Q: What does optB86b-vdW on r2SCAN geometries give for vanadium diffusion by exchange with a vacancy in Mo3Al (space group Pm-3n) (occupying the Mo lattice site, associated with a missing Mo atom) (remark: the same calculation in r2SCAN missed its lab check; an upper bound)?
A: The activation energy of diffusion at a fixed vacancy concentration is 3.15 eV.

Task: estimate the DFT-r2SCAN result for Al diffusion by exchange with a vacancy in hafnium carbide (space group Fm-3m) (occupying the C lattice site, associated with a missing C atom) (remark: this method missed its lab check).
Answer: activation energy of diffusion at a fixed vacancy concentration 2.92 eV

Q: What does DFT-r2SCAN give for Hf diffusion by exchange with a vacancy in vanadium aluminum carbide (space group P63/mmc) (occupying the Al lattice site, associated with a missing Al atom) (remark: this method missed its lab check)?
A: The activation energy of diffusion at a fixed vacancy concentration is 0.99 eV.

Q: What does PBEsol on r2SCAN geometries give for Fe diffusion by exchange with a vacancy in nickel disilicide (space group Fm-3m) (occupying the Ni lattice site, associated with a missing Ni atom) (remark: the same calculation in r2SCAN missed its lab check)?
A: The activation energy of diffusion at a fixed vacancy concentration is 4.49 eV.

Task: estimate the optB86b-vdW on r2SCAN geometries result for Zr migration by the vacancy mechanism in TiSi (space group Pnma) (on Ti's site, paired with a vacancy of Ti, axes b < c < a) (remark: the same calculation in r2SCAN missed its lab check).
Answer: activation energy of diffusion at a fixed vacancy concentration 3.36 eV

Task: estimate the DFT-r2SCAN result for Mg migration by the vacancy mechanism in Ta2C (space group P-3m1) (on Ta's site, paired with a vacancy of Ta) (remark: this method missed its lab check).
Answer: activation energy of diffusion at a fixed vacancy concentration 3.01 eV

Task: estimate the PBEsol on r2SCAN geometries result for Fe migration by the vacancy mechanism in TiB2 (space group P6/mmm) (on Ti's site, paired with a vacancy of Ti) (remark: the same calculation in r2SCAN missed its lab check; may not be converged with the cell's size).
Answer: activation energy of diffusion at a fixed vacancy concentration 5.22 eV

Q: What does PBEsol on r2SCAN geometries give for Ge migration by the vacancy mechanism in MoP (space group P-6m2) (on Mo's site, paired with a vacancy of Mo) (remark: the same calculation in r2SCAN missed its lab check; a structure wasn't relaxed in its final electronic state; an upper bound)?
A: The activation energy of diffusion at a fixed vacancy concentration is 3.56 eV.

Task: estimate the DFT-r2SCAN result for Co migration by the vacancy mechanism in ScAl (space group Pm-3m) (on Al's site, paired with a vacancy of Al) (remark: this method missed its lab check; the whole cell distorts, so it may depend on the cell's size; an upper bound).
Answer: activation energy of diffusion at a fixed vacancy concentration 2.84 eV

Task: estimate the DFT-r2SCAN result for Cd diffusion by exchange with a vacancy in copper dialuminide (space group I4/mcm) (occupying the Al lattice site, associated with a missing Al atom) (remark: this method missed its lab check; an upper bound).
Answer: activation energy of diffusion at a fixed vacancy concentration 0.49 eV

Q: What does optB86b-vdW on r2SCAN geometries give for Mo migration by the vacancy mechanism in OsAl (space group Pm-3m) (on Al's site, paired with a vacancy of Al) (remark: the same calculation in r2SCAN missed its lab check)?
A: The activation energy of diffusion at a fixed vacancy concentration is 4.65 eV.

Q: What does optB86b-vdW on r2SCAN geometries give for Cr migration by the vacancy mechanism in PtAl2 (space group Fm-3m) (on Al's site, paired with a vacancy of Al) (remark: the same calculation in r2SCAN missed its lab check)?
A: The activation energy of diffusion at a fixed vacancy concentration is 0.92 eV.

Task: estimate the optB86b-vdW on r2SCAN geometries result for Cd diffusion by exchange with a vacancy in palladium silicide (space group P-62m) (occupying the Pd lattice site, associated with a missing Pd atom) (remark: the same calculation in r2SCAN missed its lab check).
Answer: activation energy of diffusion at a fixed vacancy concentration 1.17 eV

Task: estimate the PBEsol on r2SCAN geometries result for vanadium diffusion by exchange with a vacancy in Ru2Al3 (space group I4/mmm) (occupying the Ru lattice site, associated with a missing Ru atom) (remark: the same calculation in r2SCAN missed its lab check; an upper bound).
Answer: activation energy of diffusion at a fixed vacancy concentration 3.15 eV

Task: estimate the DFT-r2SCAN result for Bi diffusion by exchange with a vacancy in Ta2AlC (space group P63/mmc) (occupying the Al lattice site, associated with a missing Al atom) (remark: this method missed its lab check; may not be converged with the cell's size).
Answer: activation energy of diffusion at a fixed vacancy concentration 0.07 eV

Task: estimate the RPBE on r2SCAN geometries result for Rh diffusion by exchange with a vacancy in dititanium nitride (space group P42/mnm) (occupying the Ti lattice site, associated with a missing Ti atom) (remark: the same calculation in r2SCAN missed its lab check).
Answer: activation energy of diffusion at a fixed vacancy concentration 1.65 eV